Formula	Symmetry	System	Functional	CBM effective mass [m_0]
Mo4SSe7	Pm	+2% uniaxial strain along [100]	r2SCAN+D3(BJ)	0.76